Calculated properties

r2SCAN gives In5PdSc6 (Cmmm) a formation energy from the elements of -0.6 eV/atom.